compound	symmetry	system	functional	remark	result
AuCuMg₄	I422, no. 97	point defect Mn_Cu, on 1 of 4 sublattice sites	HSE06	doubtful	net magnetic moment of the simulation cell (spin only) 3.966 Bohr magnetons
MgZnSn3O8	Cm	neutral Zn-on-Sn antisite (site 2 of 2), 26-atom cell	r²SCAN+D3(BJ)	-	net magnetic moment of the simulation cell (spin only) 2 Bohr magnetons; maximum local spin moment 0.390 Bohr magnetons
HfIn₂MgO₆	R3, no. 146	point defect Si_In (site 1 of 2), on 1 of 8 sublattice sites	r²SCAN+SOC	-	substitutional energy -0.09 eV
WMoSi2	P4mm	(110) surface, 11.2 Å film	PBEsol	-	density of states within about 0.2 eV of the Fermi energy 0.501 states/eV per atom
NiTaO4	I41md	(110) surface, 7.0 Å film	r²SCAN	-	surface formation energy 1.11 J/m2
Fe₃Ru₃V₂	R3m, no. 160	point defect Cr_V (14-fold site), on 1 of 8 sublattice sites	PBEsol	doubtful	density of states within about 0.4 eV of the Fermi energy 0.882 states/eV per atom; spin polarization ratio near the Fermi energy -10.48 %; net magnetic moment of the simulation cell (spin only) 34.37 Bohr magnetons; maximum local spin moment 2.873 Bohr magnetons
TaW2S6	Cm	neutral S vacancy (site 4 of 6), 27-atom cell, from the pure elements	HSE06+D3(BJ)	doubtful: it includes the strain energy of another functional's geometry	E_form 3.99 eV
CdHg2Te3	I-4m2	(100) surface, 9.2 Å film	LDA	-	electron affinity (EA) 4.51 eV